Computed values

[r2SCAN+rVV10] a bilayer of α-In2Se3-type Ga2Te3 (fourfold side down) on α-In2Se3-type Ga2Te3 (fourfold side up) in AcBbA BcCaB stacking, sites lettered from the bottom, anions in capitals (remark: not checked against measurements; a layer's own planes slip at some shifts, so it may keep its form only by symmetry): VBM with respect to the top-side vacuum level (at 0.30 of the way from Γ to M) = -5.376 eV, layer 1 character of the valence-band maximum (bottom layer = 1) = 2 %, layer 2 character of the valence-band maximum (bottom layer = 1) = 98 %, CB edge position (M point) vs. top vacuum level = -5.056 eV, share of the CBM partial charge density in layer 1 from the bottom = 84 %, share of the CBM partial charge density in layer 2 from the bottom = 16 %